Compound  Space group  Functional  Result
SnGe$_2$SiO$_8$  Cmmm  MACE-MPA-0 (machine-learned potential)  lowest zone-center optical phonon frequency (negative if imaginary) 160.8 cm^-1
Ga$_2$ZnCuY  I4mm  PET-OMat-S (machine-learned potential)  Hill-averaged shear modulus G$_H$ 34.43 GPa; aggregate Young's modulus Y (VRH) 90.48 GPa; stiffness matrix element C11 118.8 GPa; stiffness matrix element C12 48.48 GPa; stiffness matrix element C13 71.67 GPa; stiffness matrix element C33 110.8 GPa